Formula, Case, Theory, Remark, Result
pristine (0001) facet of β-phase Si3N4, "surface N atom (bonded to 2 Si, and to Si of the adsorbate; 0.2 Å below the adsorbate-free surface's top heavy atom) beside intact adsorbed SiH2(NHtBu)2, 0.67 nm⁻² coverage", PBEsol ΔSCF on r2SCAN+rVV10 geometries, "its lab check passed, but had no case like this; the surface is metastable, as it has a lower form; partly dissociated, with a bond stretched by over 18%; at best metastable, as a reacted form is lower", "N 1s binding energy (referenced to the vacuum level of the adsorbate-free surface, calibrated to one measured line) 403.06 eV; nitrogen 1s core-electron binding energy shift (ΔCEBE) from the same level in the substrate 0.25 eV"
"SiO2(101) (α-cristobalite, single SiOH: 4.9 nm⁻²)", "N atom (in a molecule with no bond to the surface; bonded to H and 2 C; accepting an H bond from O) of intact adsorbed HNEt2, 0.61 nm⁻² coverage", PBEsol ΔSCF on r2SCAN+rVV10 geometries, "its lab check passed, but had no case like this; at best metastable, as a reacted form is lower", "N 1s binding energy (referenced to the vacuum level of the adsorbate-free surface, calibrated to one measured line) 405.29 eV"